According to optB88-vdW//rev-vdW-DF2, the reaction Rh(chd)* + O* → Rh(cyclo[CH2CHCHCHCHCH])* + OH* on Rh(211) (chd: 1,3-cyclohexadiene) (remark: this method puts whole depositions too far uphill) has a ΔE of reaction with adsorbates at infinite separation of -0.49 eV.
At the HSE06-D3(BJ)//r2SCAN+rVV10 level, the reaction H* + H* → H2(g) (recombinative desorption) at neighbouring atoms of two dimers in one row (Si-H and Si-H) on otherwise clean Si(001)-2×1 with one Ge atom in the nearest like top site not bonded to the site (surface cell area 2.36 nm²) (remark: not checked against measurements; a bare dimer is flat rather than buckled in some state) shows a reaction energy ΔE_r to the isolated products of 1.84 eV and a ΔE_rxn (adsorbed products, before desorption) of 2.09 eV.
According to optB88-vdW//rev-vdW-DF2, the surface reaction cyclo[CH₂CHCHCHCHCH](ads) → C₆H₆(ads) + H(ads) on Mo(110) (remark: not checked against measurements) has a ΔE of reaction with adsorbates at infinite separation of -0.87 eV.
At the optB88-vdW//rev-vdW-DF2 level, loss of one H atom from adsorbed CH₂CHNCH₂ to the surface, forming CH₂CNCH₂* and H*, on Si-terminated NiSi₂(111) (remark: not checked against measurements) shows a ΔE of reaction with adsorbates at infinite separation of 0.66 eV.
According to optB88-vdW//rev-vdW-DF2, C–O bond scission of adsorbed CO to C* and O* on Ru(101̄5) (remark: not checked against measurements) has a ΔE of reaction with adsorbates at infinite separation of -0.28 eV.
According to optB88-vdW//r2SCAN+rVV10, the reaction [C2H5O]* + Hf(OtBu)4 → OtBu* + [C2H5O]Hf(OtBu)3 (Hf(OtBu)4 = tetrakis(tert-butoxo)hafnium) at a full inhibitor layer of ethanol (bound by EtOH + OH* → C2H5O* + H2O; 5.9 per nm²) on non-crystalline HfO₂ with 6.7 surface OH groups per square nanometer (1.19 nm² surface unit cell) (remark: not checked against measurements; one patch of a glass that a learned potential made; the separated products may be too high) has a ΔE_r for non-interacting reactants going to non-interacting products of 0.53 eV.
According to rev-vdW-DF2, the carbon-depositing step CHC* → CH* + C* on mixed aluminum/nickel-terminated NiAl(110) (remark: not checked against measurements) has a ΔE of reaction with adsorbates at infinite separation of 0.31 eV.
According to r2SCAN+rVV10//rev-vdW-DF2, CHCHCHCHCHC(a) → CHCHCCHCHC(a) + H(a) on the Co(0001) facet (remark: not checked against measurements; its magnetic state may differ from rev-vdW-DF2's) has a ΔE of reaction with adsorbates at infinite separation of 0.03 eV.
According to r2SCAN+rVV10//rev-vdW-DF2, the reaction CH₃N(CH)CH₃* + O* → CH₃N(C)CH₃* + OH* on the W(110) surface (remark: not checked against measurements) has a ΔE of reaction with adsorbates at infinite separation of 0.71 eV.
At the r2SCAN+rVV10//rev-vdW-DF2 level, I transfer from adsorbed MoI₃ to the Mo/Si-terminated tetragonal MoSi₂(110) surface to give MoI₂* and I* (remark: this method puts whole depositions too far uphill) shows a ΔE of reaction with adsorbates at infinite separation of 0.29 eV.
According to rev-vdW-DF2, the surface reaction Al(C₂H₅)₂(ads) + Ta(CH₃)₃Cl₂(ads) → Al(C₂H₅)₂Cl(ads) + Ta(CH₃)₃Cl(ads) on Al-terminated Al₃Ta(110) (remark: this method puts whole depositions too far uphill; an adsorbed state has a lower form, perhaps behind a barrier) has a ΔE of reaction with adsorbates at infinite separation of -2.28 eV.
At the RPBE//rev-vdW-DF2 level, the reaction CH3O* → HCHO* + H* on Si-terminated HfSi(210) (axes b < c < a) (remark: not checked against measurements) shows a ΔE of reaction with adsorbates at infinite separation of 0.94 eV.
According to optB88-vdW//r2SCAN+rVV10, the reaction SiMe2(NMe2)2 → SiC6H18N2(H)* (in which the surface's O-H bond parts, with what it took from the surface in brackets; SiMe2(NMe2)2 = bis(dimethylamino)dimethylsilane) on disordered RuO2 layer on Ru(0001), with 3.8 OH per nm² (a model of ruthenium's native oxide) (1.57 nm² cell) (remark: not checked against measurements; its electronic state is in doubt; one patch of a glass that a learned potential made) has a ΔE_rxn (separated reactants → adsorbed products) of -1.80 eV.
According to optB88-vdW//rev-vdW-DF2, the reaction Ru(Me-amd)2(CO)2* → Ru(Me-amd)2(CO)* + CO* on Ru/Si-terminated CsCl-type RuSi(110) (Me-amd: N,N'-dimethylacetamidinate) (remark: this method puts whole depositions too far uphill) has a ΔE of reaction with adsorbates at infinite separation of -2.66 eV.
According to RPBE//rev-vdW-DF2, CH₂CNH(a) → CH₂CN(a) + H(a) on the Cu(111) facet (remark: not checked against measurements) has a ΔE of reaction with adsorbates at infinite separation of -0.22 eV.
According to r2SCAN+rVV10//rev-vdW-DF2, *TiNBr₃ → *TiNBr₂ + *Br on the N/Ti-terminated TiN(100) facet (remark: this method puts whole depositions too far uphill) has a ΔE of reaction with adsorbates at infinite separation of 0.21 eV.
According to optB88-vdW//rev-vdW-DF2, the splitting of adsorbed NH₃ into adsorbed NH₂ and one hydrogen adatom on the nitrogen-terminated (101̄1) plane of epsilon-phase TaN (remark: not checked against measurements) has a ΔE of reaction with adsorbates at infinite separation of -1.26 eV.
According to rev-vdW-DF2//r2SCAN+rVV10, the reaction [C2H5O]* + HfCl4 → Cl* + [C2H5O]HfCl3 at a full inhibitor layer of ethanol (bound by EtOH + OH* → C2H5O* + H2O; 5.4 per nm²) on non-crystalline Al₂O₃ with 7.2 surface OH groups per square nanometer (1.11 nm² surface unit cell) (remark: not checked against measurements; one patch of a glass that a learned potential made; the slab has a lower form) has a ΔE_r for non-interacting reactants going to non-interacting products of -0.33 eV.
According to rev-vdW-DF2, the reaction OH* → H* + O* on Pt(111) (remark: not checked against measurements) has a ΔE of reaction with adsorbates at infinite separation of -0.03 eV.
At the HSE06-D3(BJ)//r2SCAN+rVV10 level, the reaction O-H* + Ru(acac)3 → O-Ru(acac)2* + Hacac (Ru(acac)3 = tris(acetylacetonato)ruthenium) on β-Si3N4(0001) with 6.0 OH and 6.0 NH per nm² (1.50 nm² cell) (remark: not checked against measurements; the slab has a lower form) shows a ΔE_rxn (separated reactants → adsorbed products) of -0.88 eV, a ΔE_r for non-interacting reactants going to non-interacting products of 0.36 eV and a desorption energy E_des of the gas-phase product of 1.24 eV.
According to rev-vdW-DF2, the reaction TiCp2* → Ti(cyclo[CCHCHCHCH])(Cp)* + H* on Al-terminated Al3Ti(110) (remark: this method puts whole depositions too far uphill; a bond is so stretched that an adsorbate may be little more than its pieces) has a ΔE of reaction with adsorbates at infinite separation of -0.30 eV.
At the ωB97M-V//r2SCAN+rVV10 level, the reaction O-H* + Si(OH)(OtBu)3 → O-Si(OtBu)3* + H2O (Si(OH)(OtBu)3 = tris(tert-butoxy)(hydroxy)silane) on non-crystalline SiO₂ with 4.1 surface OH groups per square nanometer (1.45 nm² surface unit cell) (remark: not checked against measurements; one patch of a glass that a learned potential made; the slab has a lower form) shows a ΔE_rxn (separated reactants → adsorbed products) of -1.22 eV, a ΔE_r for non-interacting reactants going to non-interacting products of -1.15 eV and a desorption energy E_des of the gas-phase product of 0.07 eV.
According to r2SCAN+rVV10, the reaction BH2* + H* → BH* + H2(g) (elimination from an adsorbed fragment; the group's H leaves with the other site's H) at the two atoms of one dimer (Si-BH2 and Si-H) on otherwise hydrogen-covered silicon (001)-(2×1) surface (surface cell area 2.36 nm²) (remark: not checked against measurements; the path's product lies well above the lowest) has a reaction energy ΔE_r to the isolated products of 2.23 eV, a ΔE_rxn (adsorbed products, before desorption) of 2.20 eV and a desorption energy E_des (gaseous product) of 0.04 eV.
At the RPBE//rev-vdW-DF2 level, the reaction cyclo[CCCHCHCH]* → CCHCHCHC* on Si/Ti-terminated C54-TiSi2(131) (axes a < b < c) (remark: not checked against measurements) shows a ΔE of reaction with adsorbates at infinite separation of 0.53 eV.
According to ωB97M-V//r2SCAN+rVV10, the reaction H(g) + H* → H2(g) (abstraction by a radical) at a surface Si atom on 4H-polytype SiC(112̄0) covered by H (surface cell area 1.07 nm²) (remark: not checked against measurements) has an energy change on going from the separated reactants to the separated products of -0.53 eV, an energy of the adsorbed products relative to the separated reactants, before desorption of -0.60 eV and a desorption energy E_des (gaseous product) of 0.07 eV.
At the RPBE//rev-vdW-DF2 level, loss of one H atom from adsorbed SiHI₂ to the surface, forming SiI₂* and H*, on Si-terminated Mo₃Si(110) (remark: not checked against measurements) shows a ΔE of reaction with adsorbates at infinite separation of 0.33 eV.
At the optB88-vdW//rev-vdW-DF2 level, the fragmentation of surface-bound Mo(NH₂)Cl₂ into surface-bound MoCl₂ and NH₂ on the (001) face of beta-Mo₂N terminated by molybdenum and nitrogen (remark: this method puts whole depositions too far uphill) shows a ΔE of reaction with adsorbates at infinite separation of 0.16 eV.
According to optB88-vdW//rev-vdW-DF2, the surface step AlH(CH₃)₂* + ScI₃* → AlH(CH₃)₂I* + ScI₂* on the Al/Sc-terminated (111) face of Al₃Sc (remark: this method puts whole depositions too far uphill) has a ΔE of reaction with adsorbates at infinite separation of 0.89 eV.
According to rev-vdW-DF2, the reaction Ni(EtCp)2* + H* → Ni(EtCp)* + EtCpH* on Ni-terminated δ-Ni2Si(100) (axes b < a < c) (EtCpH: 1-ethylcyclopentadiene) (remark: this method puts whole depositions too far uphill) has a ΔE of reaction with adsorbates at infinite separation of -2.79 eV.
According to RPBE//rev-vdW-DF2, the reaction IrF6* → IrF5* + F* on Ir(111) (remark: this method puts whole depositions too far uphill) has a ΔE of reaction with adsorbates at infinite separation of -0.29 eV.
At the RPBE//rev-vdW-DF2 level, the reaction of adsorbed NH₃ with adsorbed I to give adsorbed NH₂ and HI on silicon-terminated IrSi(011) (lattice constants b < a < c) (remark: not checked against measurements) shows a ΔE of reaction with adsorbates at infinite separation of 1.47 eV.
At the r2SCAN+rVV10 level, the etch step *Al + *OH + HF(g) + NH3(g) → *Al-F + H2O(g) + NH3(g) (HF turning OH into H2O, with NH3 as the proton's relay) on AlN(0001) with 0.75 ML OH and 0.25 ML H₂O on the top-layer Al sites (1.00 nm² supercell) (remark: not checked against measurements; the polar slab has an unscreened field; the surface is metastable, as it has a lower form) shows an E(separated products) − E(separated reactants) at the best site found of -0.52 eV.